First-principles data

formula & system & functional & remark & Si-O bond length (min) [Å] & distance from Si to its farthest bonded O neighbor [Å] & surface–adsorbate Si–N bond length [Å] \\
\hline
F-terminated α-cristobalite SiO2(101) (4.9 F/nm²) & surface Si atom (bonded to 3 O, and to N of the adsorbate; 1.8 Å below the adsorbate-free surface's top heavy atom) beside reacted ZrCp(NMe2)3 (split into C9H17FN2Zr (with F from the slab, with no bond to the surface) and C2H6N (on Si)), adsorbed at an areal density of 0.61/nm² & r2SCAN+rVV10 & other products may be lower & 1.62 & 1.64 & 1.68 \\